transition-state theory on optB88-vdW//r2SCAN+rVV10 run on a-Al2O3 (7.2 OH/nm²), reaction MoCl5 → MoCl4* + Cl* at a full inhibitor layer of 1-octanethiol (bound by OctSH + OH* → C8H17S* + H2O; 4.5 per nm²), lateral cell area 1.11 nm², under 10 Pa of gas (remark: not checked against measurements; from a constrained structure, not a true saddle; one patch of a glass that a learned potential made; the final products' energy is unknown; the slab has a lower form; with estimated vibrations) finished: lg(r_net / s⁻¹) per site, competing pathways excluded, T = 250 °C = -26.2, lg(r_net / s⁻¹) per site, competing pathways excluded, T = 400 °C = -20.9, lg(r_net / s⁻¹) per site, competing pathways excluded, T = 550 °C = -17.5
transition-state theory on optB88-vdW//r2SCAN+rVV10 run on a-HfO2 (6.7 OH/nm²), reaction O-H* + HfCp(NMe2)3 → O-Hf(C5H5)(NMe2)2* + HNMe2 (HfCp(NMe2)3 = (cyclopentadienyl)tris(dimethylamido)hafnium) at a full inhibitor layer of acetic acid (bound by AcOH + OH* → C2H3O2* + H2O; 6.7 per nm²), less one molecule per cell,, lateral cell area 1.19 nm², under 10 Pa of gas (remark: not checked against measurements; a surface atom is drawn up, over an unknown barrier; from a constrained structure, not a true saddle; one patch of a glass that a learned potential made; other bonds change too; the separated products may be too high; the top may be a constrained point on the way into the layer; with estimated vibrations) finished: lg(r_net / s⁻¹) per site, competing pathways excluded, T = 150 °C = -25.9, lg(r_net / s⁻¹) per site, competing pathways excluded, T = 250 °C = -22.3, lg(r_net / s⁻¹) per site, competing pathways excluded, T = 350 °C = -19.9
transition-state theory on rev-vdW-DF2//r2SCAN+rVV10 run on amorphous Si3N4 with 4.3 NH2 and 4.3 NH per nm², reaction N-H* + HfCp(NMe2)3 → N-Hf(C5H5)(NMe2)2* + HNMe2 (HfCp(NMe2)3 = (cyclopentadienyl)tris(dimethylamido)hafnium) at a full inhibitor layer of benzotriazole (bound by benzotriazole + NH2* → C6H4N3* + NH3; 3.4 per nm²), less one molecule per cell,, 1.16 nm² cell, gas at 10 Pa (remark: not checked against measurements; its edge-sharing tetrahedra may be unusually reactive; one patch of a glass that a learned potential made; the slab has a lower form; with estimated vibrations) finished: lg(r_net / s⁻¹) per site, competing pathways excluded, T = 150 °C = -18.8, lg(r_net / s⁻¹) per site, competing pathways excluded, T = 250 °C = -16.4, lg(r_net / s⁻¹) per site, competing pathways excluded, T = 350 °C = -14.8
transition-state theory on HSE06-D3(BJ)//r2SCAN+rVV10 run on amorphous SiO2 with 4.1 OH per nm², reaction C3H9Si* + H2 → C3H10Si + H* at a full inhibitor layer of (dimethylamino)trimethylsilane (bound by SiMe3(NMe2) + H* → SiC3H9* + C2H7N; 2.8 per nm²), 1.45 nm² cell, gas at 10 Pa (remark: r2SCAN+rVV10 missed its lab check on layers' densities and losses; one patch of a glass that a learned potential made; the loss may only thin the layer; the slab has a lower form) finished: lg(r_net / s⁻¹) per site, competing pathways excluded, T = 150 °C = -26.7, lg(r_net / s⁻¹) per site, competing pathways excluded, T = 250 °C = -21.1, lg(r_net / s⁻¹) per site, competing pathways excluded, T = 350 °C = -17.2, lg(r_net / s⁻¹) per site, competing pathways excluded, T = 450 °C = -14.4
transition-state theory on optB88-vdW//r2SCAN+rVV10 run on bare Pt(111) slab, reaction [C5H6O2]H* + MoO2Cl2 → [C5H6O2]MoOCl2(OH)* at a full inhibitor layer of acetylacetone (enol) (bound by Hacac → C5H7O2* + ½ H2; 2.4 per nm²), lateral cell area 1.67 nm², under 10 Pa of gas (remark: not checked against measurements; the product can fall back, so it assumes a further step that takes 1 s; with estimated vibrations) finished: lg(r_net / s⁻¹) per site, competing pathways excluded, T = 250 °C = -5.4, lg(r_net / s⁻¹) per site, competing pathways excluded, T = 400 °C = -7.1, lg(r_net / s⁻¹) per site, competing pathways excluded, T = 550 °C = -8.1
transition-state theory on optB88-vdW//r2SCAN+rVV10 run on bare Ru(0001), reaction [C2H3O2]* + HfCl4 → Cl* + [C2H3O2]HfCl3* at a full inhibitor layer of acetic acid (bound by AcOH → C2H3O2* + ½ H2; 7.6 per nm²), 1.57 nm² cell, gas at 10 Pa (remark: not checked against measurements; a chelated product may be lower; a product has no bond to the surface, and might desorb; with estimated vibrations) finished: lg(r_net / s⁻¹) per site, competing pathways excluded, T = 150 °C = -14.5, lg(r_net / s⁻¹) per site, competing pathways excluded, T = 250 °C = -11.9, lg(r_net / s⁻¹) per site, competing pathways excluded, T = 350 °C = -10.1
transition-state theory on optB88-vdW//r2SCAN+rVV10 run on bare Mo(110) slab, reaction AlEt3 → C6H14Al* + H* (by C-H scission; AlEt3 = triethylaluminium), lateral cell area 1.12 nm², under 10 Pa of gas (remark: r2SCAN+rVV10 missed its lab check on sticking probabilities; a lower path may exist; with estimated vibrations) finished: lg(r_net / s⁻¹) per site, competing pathways excluded, T = 150 °C = 4.4, lg(r_net / s⁻¹) per site, competing pathways excluded, T = 250 °C = 4.3, lg(r_net / s⁻¹) per site, competing pathways excluded, T = 350 °C = 4.3, lg(r_net / s⁻¹) per site, competing pathways excluded, T = 450 °C = 4.3
transition-state theory on optB88-vdW//r2SCAN+rVV10 run on bare W(110), reaction MoOCl4 → MoOCl3* + Cl* at a full inhibitor layer of butylphosphonic acid (bound by BuPO3H2 → PC4H10O3* + ½ H2; 5.4 per nm²), 1.48 nm² cell, gas at 10 Pa (remark: not checked against measurements; each molecule is taken to wait as the bound ion; from a constrained structure, not a true saddle; includes a rearrangement of the surface; the adsorbed precursor is ionized, so this holds only at about one per cell; the inhibitors move aside, over an unknown barrier; the product can fall back, so it assumes a further step that takes 1 s; the top may be a constrained point on the way into the layer; with estimated vibrations) finished: lg(r_net / s⁻¹) per site, competing pathways excluded, T = 250 °C = -11.5, lg(r_net / s⁻¹) per site, competing pathways excluded, T = 400 °C = -9.3, lg(r_net / s⁻¹) per site, competing pathways excluded, T = 550 °C = -8.0
transition-state theory on r2SCAN+rVV10 run on Si(100)-(2×1), with one H on each dimer atom, reaction Si-H* + MoCl5 → Si-MoCl4* + HCl at a full inhibitor layer of butylphosphonic acid (bound by BuPO3H2 + H* → PC4H10O3* + H2; 5.1 per nm²), less one molecule per cell,, 1.18 nm² cell, gas at 10 Pa (remark: not checked against measurements; a higher saddle may lie on the way; an unconfirmed saddle; the separated products may be too high; with estimated vibrations) finished: lg(r_net / s⁻¹) per site, competing pathways excluded, T = 250 °C = -22.2, lg(r_net / s⁻¹) per site, competing pathways excluded, T = 400 °C = -17.2, lg(r_net / s⁻¹) per site, competing pathways excluded, T = 550 °C = -14.1
transition-state theory on rev-vdW-DF2//r2SCAN+rVV10 run on TiN(100) (clean surface), reaction [C4H7O]* + RuCp2 → C5H5* + [C4H7O]Ru(C5H5)* (RuCp2 = bis(cyclopentadienyl)ruthenium) at a full inhibitor layer of butanal (bound by butanal → C4H7O* + ½ H2; 5.6 per nm²), lateral cell area 1.78 nm², under 10 Pa of gas (remark: not checked against measurements; from a constrained structure, not a true saddle; its electronic state is in doubt; the final products' energy is unknown; with estimated vibrations) finished: lg(r_net / s⁻¹) per site, competing pathways excluded, T = 150 °C = -62.7, lg(r_net / s⁻¹) per site, competing pathways excluded, T = 250 °C = -50.6, lg(r_net / s⁻¹) per site, competing pathways excluded, T = 350 °C = -42.4
transition-state theory on optB88-vdW//r2SCAN+rVV10 run on bare Cu(111) slab, reaction HfCp(NMe2)3 → C11H22HfN3* + H* (by C-H scission; HfCp(NMe2)3 = (cyclopentadienyl)tris(dimethylamido)hafnium) at a full inhibitor layer of CF3COOH (bound by CF3COOH → C2O2F3* + ½ H2; 6.1 per nm²), lateral cell area 1.48 nm², under 10 Pa of gas (remark: not checked against measurements; a higher saddle may lie on the way; a surface atom is drawn up, over an unknown barrier; an unconfirmed saddle; assumes that the H is carried off; the adsorbed precursor is ionized, so this holds only at about one per cell; the inhibitors move aside, over an unknown barrier; with estimated vibrations) finished: lg(r_net / s⁻¹) per site, competing pathways excluded, T = 150 °C = -16.5, lg(r_net / s⁻¹) per site, competing pathways excluded, T = 250 °C = -13.7, lg(r_net / s⁻¹) per site, competing pathways excluded, T = 350 °C = -11.9
transition-state theory on rev-vdW-DF2//r2SCAN+rVV10 run on AlN(0001) with θ(NH2) = 0.75 and θ(NH3) = 0.25 per top-layer Al atom, reaction N-H* + MoO2Cl2 → N-MoOCl2(OH)*, lateral cell area 1.00 nm², under 10 Pa of gas (remark: this method missed its lab check on sticking probabilities; a higher saddle may lie on the way; includes a surface proton's move; other bonds change too; the polar slab has an unscreened field; the product can fall back, so it assumes a further step that takes 1 s; with estimated vibrations) finished: lg(r_net / s⁻¹) per site, competing pathways excluded, T = 150 °C = -5.6, lg(r_net / s⁻¹) per site, competing pathways excluded, T = 250 °C = -7.4, lg(r_net / s⁻¹) per site, competing pathways excluded, T = 350 °C = -8.6, lg(r_net / s⁻¹) per site, competing pathways excluded, T = 450 °C = -9.5